Task: estimate the r2SCAN+D4 result for the (01$\bar{1}$2) face of Y$_2$Cu$_2$Se (R$\bar{3}$m).
Answer: work function 3.37 eV

Task: estimate the r²SCAN result for the (0001) surface of CoNb3Se6 (P6322).
Answer: work function 4.56 eV

Task: estimate the r2SCAN+rVV10 result for the (112) face of Li$_4$HgBi$_3$ (P4/mmm).
Answer: work function 3.71 eV

Task: estimate the r2SCAN+rVV10 result for the (110) face of Ho$_2$Mg (I4/mmm).
Answer: work function 3.26 eV

Q: What does r²SCAN give for the (012) surface of Sc3InO2 (Pmmn)?
A: The work function is 3.70 eV.

Task: estimate the r²SCAN result for the (0001) face of BaZnGa (P$\bar{6}$m2).
Answer: work function 1.57 eV

Q: What does r²SCAN give for the (0001) face of SrNi$_3$Ge$_2$ (P6$_3$/mmc) (non-spin-polarized)?
A: The work function is 2.48 eV.

Task: estimate the r²SCAN result for the (211) face of Co$_4$Zn (I4/m).
Answer: work function 4.36 eV

Q: What does r²SCAN give for the (101) surface of DyFe2B2 (Fddd)?
A: The work function is 3.52 eV.

Q: What does r2SCAN+rVV10 give for the (331) face of MoCr$_2$ (Fd$\bar{3}$m) (non-spin-polarized)?
A: The work function is 4.38 eV.

Q: What does r²SCAN give for the (113) surface of Sm2CdSb4 (P-4m2)?
A: The work function is 4.32 eV.

Q: What does r²SCAN give for the (110) face of HfVSi (P4/nmm)?
A: The work function is 3.97 eV.

Task: estimate the r²SCAN result for the (001) face of Ba$_3$Ag$_3$Zn (Cmcm).
Answer: work function 2.65 eV

Q: What does r2SCAN+rVV10 give for the (001) surface of La3Mg7In4 (C2/m)?
A: The work function is 3.64 eV.

Q: What does r²SCAN give for the (20-1) surface of Mn2Fe3 (C2/c)?
A: The work function is 4.48 eV.

Q: What does r²SCAN give for the (211) face of Heusler YMgZn$_2$?
A: The work function is 3.51 eV.